DFT results

transition-state theory on rev-vdW-DF2//r2SCAN+rVV10 run on bare TiN(100), reaction Ta(NMe2)5 → C10H29N5Ta* + H* (by C-H scission, with the H going to the surface's N; Ta(NMe2)5 = pentakis(dimethylamido)tantalum), 1.16 nm² cell, gas at 10 Pa (remark: this method missed its lab check on sticking probabilities; crowded by its periodic images; with estimated vibrations) finished: log k (base 10, k in s⁻¹) for the surface reaction from the adsorbed state at 250 °C = 5.9
transition-state theory on HSE06-D3(BJ)//r2SCAN+rVV10 run on amorphous SiO2 with 4.1 OH per nm², carrying the product of O-H* + Mo(PhEt)2 → O-Mo(PhEt)(PhEt·H)*, reaction Mo(PhEt)(PhEt·H)* + H2 → Mo(PhEt·H)(H2)* + PhEt (with the co-reactant's H-H bond parted), 1.45 nm² cell, gas at 10 Pa (remark: not checked against measurements; a lower path may exist; one patch of a glass that a learned potential made; the precursor's own reaction is doubtful; the slab has a lower form; with estimated vibrations) finished: log k (base 10, k in s⁻¹) for the surface reaction from the adsorbed state at 250 °C = 0.2